With DFT-r2SCAN, we obtain for Ti2Pd3Au2 (C2/m) a CIELAB lightness of 78, a redness (a*) of 0.00, a yellowness (b*) of 1 and a C* value in CIELAB color space of 1. Calculations on MnCo (Pm-3m) with DFT-r2SCAN yield a CIELAB lightness of 74, a redness (a*) of -1, a yellowness (b*) of -8 and a C* value in CIELAB color space of 8. Calculations on TaRhPd6 (I4/mmm) with DFT-r2SCAN yield a CIELAB lightness of 85, a redness (a*) of 0.00, a yellowness (b*) of 2 and a C* value in CIELAB color space of 2. With DFT-r2SCAN, we obtain for Sc5CBi2Sb (P4/mmm) a CIELAB lightness of 69, a redness (a*) of 0.00, a yellowness (b*) of -2 and a C* value in CIELAB color space of 2. With DFT-r2SCAN, we obtain for Nb4SiB (P4/mcc) a CIELAB lightness of 80, a redness (a*) of 1, a yellowness (b*) of 3 and a C* value in CIELAB color space of 4. With DFT-r2SCAN, we obtain for SrAu2GaGe (P4/nmm) a CIELAB lightness of 81, a redness (a*) of -5, a yellowness (b*) of 3 and a C* value in CIELAB color space of 6. With DFT-r2SCAN, we obtain for Rh2Ge (Pnma) a CIELAB lightness of 80, a redness (a*) of 2, a yellowness (b*) of 3 and a C* value in CIELAB color space of 3. With DFT-r2SCAN, we obtain for Sc3AuN (R-3c) a CIELAB lightness of 68, a redness (a*) of 1, a yellowness (b*) of -1 and a C* value in CIELAB color space of 1. With DFT-r2SCAN, we obtain for Y2Ag2In (P4/mbm) a CIELAB lightness of 75, a redness (a*) of 4, a yellowness (b*) of 0.00 and a C* value in CIELAB color space of 4. Calculations on orthorhombic ScRuSi with DFT-r2SCAN yield a CIELAB lightness of 76, a redness (a*) of -1, a yellowness (b*) of 2 and a C* value in CIELAB color space of 2. Calculations on Na3Au2Sn4 (C2/m) with DFT-r2SCAN yield a CIELAB lightness of 79, a redness (a*) of -3, a yellowness (b*) of -4 and a C* value in CIELAB color space of 5. Calculations on YIrSi3 (I4mm) with DFT-r2SCAN yield a CIELAB lightness of 78, a redness (a*) of 3, a yellowness (b*) of -1 and a C* value in CIELAB color space of 3.